First-principles data

Compound & Space group & Case & Theory & Remark & Result \\
\hline
ScZrRh$_2$ & Fm$\bar{3}$m & (110)-oriented surface, t$_{film}$ = 6.8 Å & DFT (r2SCAN) & - & electron work function 4.08 eV \\
PtZn$_3$ & I4/mmm & (100)-oriented surface, t$_{film}$ = 5.6 Å & hybrid DFT (HSE06) & - & calculated band gap 0.00 eV \\
La2CoNiO6 & R-3 & (11-20) surface, 10.9 Å film & hybrid DFT (HSE06) & - & magnetic moment 0.30 μB per atom \\
YZrN$_2$ & P4/mmm & (110)-oriented surface, t$_{film}$ = 4.7 Å & hybrid DFT (HSE06) & doubtful: it includes the strain energy of another functional's geometry & γ$_{surf}$ 1.29 J/m^2 \\
Cu4Zn8Sn & C2/m & neutral Sn-on-Cu antisite, 26-atom cell & r2SCAN+D3(BJ) & - & DOS near E$_F$ (about ±0.4 eV) 0.295 states/eV per atom \\
Ta$_2$Mo$_2$CN & P$\bar{3}$m1 & - & r2SCAN+SOC & - & DOS near E$_F$ (about ±0.2 eV) 0.526 states/eV per atom \\
sanguite (potassium copper trichloride) & - & (010)-oriented surface, t$_{film}$ = 13.7 Å & hybrid DFT (HSE06) & not the ground state & maximum local spin moment 0.629 Bohr magnetons \\
TiVMo$_2$Pd$_2$ & Imma & - & SevenNet-0 (machine-learned potential) & - & enthalpy of formation -0.36 eV/atom \\
Ni$_4$ZnO$_5$ & - & film, in (001) orientation,, slab thickness ca. 7 Å, Miller indices {110} in the underlying cubic lattice, Fe substitution at the outermost Ni positions & PBEsol+U & - & magnetic moment 1.20 μB per atom \\
Y$_3$SnTe$_2$ & C2/m & bismuth-for-yttrium substitution (BiY) (site 2 of 2), 1/15 substitution & HSE12s & - & DOS near E$_F$ (about ±0.4 eV) 0.297 states/eV per atom \\
ordered In$_{0.5}$Al$_{0.5}$P$_{0.5}$Sb$_{0.5}$ & P3m1 & (11$\bar{2}$0)-oriented surface, t$_{film}$ = 10.6 Å & PBEsol+D3(BJ) & - & ionization energy 4.69 eV \\
Zr$_6$AlO & R$\bar{3}$ & - & hybrid DFT (HSE06) & - & calculated band gap 0.00 eV \\
Sc$_2$Mo$_2$B$_3$ & P$\bar{1}$ & - & DFT-PBEsol & - & mean atomic volume 13.8 Å3/atom \\
LaAu2ZnGa2 & P-3m1 & (10-10) surface, 11.4 Å film & DFT-PBEsol & - & γ$_{surf}$ 1.25 J/m^2 \\
MnBiS$_2$Br & C2/m & (100)-oriented surface, t$_{film}$ = 18.7 Å & DFT-PBEsol & not the ground state & γ$_{surf}$ 0.45 J/m^2 \\
SrMg$_2$As$_2$ & P$\bar{3}$m1 & (10$\bar{1}$1)-oriented surface, t$_{film}$ = 6.8 Å & hybrid DFT (HSE06) & - & avg. NN distance r$_{NN}$ 2.725 Å; distance between the top and bottom atomic planes of the slab 4.752 Å; minimum distance between any two atoms 2.589 Å \\
VWSi$_4$ & P4/mmm & (110)-oriented surface, t$_{film}$ = 9.0 Å & PET-MAD-S 1.6 (machine-learned potential) & - & γ$_{surf}$ 2.40 J/m^2 \\
alpha-lithium aluminate & - & - & evGW0@r2SCAN & - & calculated band gap 9.77 eV \\
ZrMo$_2$VS$_8$ & Imm2 & scandium-for-molybdenum substitution (Sc$_{Mo}$), 1/4 substitution & r2SCAN+D3(BJ) & - & DOS near E$_F$ (about ±0.4 eV) 0.392 states/eV per atom; spin polarization ratio near the Fermi energy 20.35 %; total spin moment per cell 3.559 Bohr magnetons; maximum local spin moment 1.045 Bohr magnetons \\
BaIrGa2 & R-3m & (10-10) surface, 12.3 Å film & DFT (r2SCAN) & - & γ$_{surf}$ 1.10 J/m^2 \\
CsCuF$_3$ & P4/mbm & (101)-oriented surface, t$_{film}$ = 6.7 Å & r2SCAN+D3(BJ) & - & maximum local spin moment 0.769 Bohr magnetons \\
In$_4$GaAlP$_6$ & P3m1 & neutral vacancy on the phosphorus sublattice (VP) (site 2 of 6), supercell size: 48 atoms & DFT (r2SCAN) & - & average nearest-neighbor outward relaxation at the defect site -0.238 Å; maximum displacement of a host atom from its unrelaxed position 0.482 Å \\
La$_2$YNi & Pnma & - & MACE-MPA-0 (machine-learned potential) & without LO-TO splitting & highest phonon wavenumber at q = 0 (without LO–TO splitting) 142 cm-1 \\
ordered Zr$_{0.5}$Ti$_{0.5}$NiGe & P$\bar{4}$m2 & - & DFT (r2SCAN) & - & B$_0$ 153 GPa \\